crystal & symmetry & system & theory & remark & result \\
\hline
AlSb & - & calcium incorporated on the aluminum sublattice, Δμ_i = 0 for all elements, relative to the elemental phases & rev-vdW-DF2 with HSE06 band edges & not checked against measurements & defect formation enthalpy with the Fermi energy at midgap 0.13 eV; preferred defect charge q with the electron chemical potential at mid-gap -1 e \\
Al4Sb3As & P-43m & interstitial Ar, an ordered alloy, with the pure elements as reservoirs & r2SCAN+rVV10 with HSE06 band edges & a lower state may be missing; not checked against measurements & defect formation enthalpy with the Fermi energy at midgap 3.23 eV; preferred defect charge q with the electron chemical potential at mid-gap 0.00 e \\
MgZn3Se4 & P-43m & In on Zn's site, an ordered alloy, with the pure elements as reservoirs & rev-vdW-DF2 with HSE06 band edges & not checked against measurements & defect formation enthalpy with the Fermi energy at midgap 0.46 eV; preferred defect charge q with the electron chemical potential at mid-gap 1 e \\
ceria (CeO₂) & Fm3̄m & rhodium incorporated on the cerium sublattice, Δμ_i = 0 for all elements, relative to the elemental phases & HSE06 hybrid DFT & a hybrid suits this metal reservoir poorly; not checked against measurements & defect formation enthalpy with the Fermi energy at midgap 11.81 eV; preferred defect charge q with the electron chemical potential at mid-gap 0.00 e; formation energy at the VBM for charge state +6 3.31 eV; formation energy at the VBM for charge state +5 4.11 eV; formation energy at the VBM for charge state +4 5.15 eV; formation energy at the VBM for charge state 0 11.81 eV \\
ordered Ga₀.₈₇₅Al₀.₁₂₅As & F4̄3m & silver interstitial, ordered compound, μ_i set to the pure elements & HSE06 hybrid DFT & a lower state may be missing; not checked against measurements & defect formation enthalpy with the Fermi energy at midgap 2.00 eV; preferred defect charge q with the electron chemical potential at mid-gap 1 e; formation energy at the VBM for charge state +1 1.26 eV \\
ordered ZnSe₀.₂₅S₀.₇₅ & P4̄3m & indium incorporated on the zinc sublattice, ordered compound, μ_i set to the pure elements & rev-vdW-DF2 with HSE06 band edges & not checked against measurements & defect formation enthalpy with the Fermi energy at midgap 0.80 eV; preferred defect charge q with the electron chemical potential at mid-gap 1 e \\
ordered Mg₀.₅Zn₀.₅Se & P4̄m2 & chromium incorporated on the magnesium sublattice, ordered compound, μ_i set to the pure elements & HSE06 hybrid DFT & a hybrid suits this metal reservoir poorly; not checked against measurements & defect formation enthalpy with the Fermi energy at midgap 1.68 eV; preferred defect charge q with the electron chemical potential at mid-gap 0.00 e; formation energy at the VBM for charge state +1 0.92 eV; formation energy at the VBM for charge state 0 1.68 eV; formation energy at the VBM for charge state -1 4.24 eV \\
2H-MoTe2 & P63/mmc & Fe on Mo's site, with the pure elements as reservoirs & rev-vdW-DF2 with HSE06 band edges & not checked against measurements & defect formation enthalpy with the Fermi energy at midgap 1.55 eV; preferred defect charge q with the electron chemical potential at mid-gap 0.00 e \\
zinc blende AlP & - & bromine incorporated on the phosphorus sublattice, Δμ_i = 0 for all elements, relative to the elemental phases & rev-vdW-DF2 with HSE06 band edges & not checked against measurements & defect formation enthalpy with the Fermi energy at midgap 1.13 eV; preferred defect charge q with the electron chemical potential at mid-gap 2 e \\
ordered Mg₀.₁₂₅Zn₀.₈₇₅Se & F4̄3m & fluorine interstitial, ordered compound, μ_i set to the pure elements & r2SCAN with HSE06 band edges & a lower state may be missing; not checked against measurements & defect formation enthalpy with the Fermi energy at midgap -2.55 eV; preferred defect charge q with the electron chemical potential at mid-gap -1 e \\
ordered Mg₀.₇₅Cd₀.₂₅Te & P4̄3m & chlorine incorporated on the tellurium sublattice, ordered compound, μ_i set to the pure elements & HSE06 hybrid DFT & not checked against measurements & defect formation enthalpy with the Fermi energy at midgap -0.65 eV; preferred defect charge q with the electron chemical potential at mid-gap 1 e; formation energy at the VBM for charge state +1 -2.02 eV; formation energy at the VBM for charge state -1 2.68 eV \\